{"compound": "zinc-blende CdS", "space_group": "F-43m", "system": "Re on Cd's site", "method": "DFT-r2SCAN", "Bader charge on Re for defect charge state q = +3 [e]": 1.40, "Bader charge on Re for defect charge state q = +2 [e]": 1.27, "Bader charge on Re for defect charge state q = +1 [e]": 1.11}